First-principles data

At the r2SCAN+rVV10 level, the reaction Hf-O + HBr → Hf-Br + H-O of one molecule with one Hf-O bond in amorphous HfSiO4 (at one 1.99 Å bond picked for a low transition state, with the attacked Hf bonded to 5 O, and the leaving O to 1 Si and 1 Hf at an angle of 109° to the bond, before the molecule comes) (remark: a learned potential made the glass) shows a net charge on the attacked Hf by Bader partitioning of 2.59 e and a Bader charge on the leaving O atom of -1.46 e.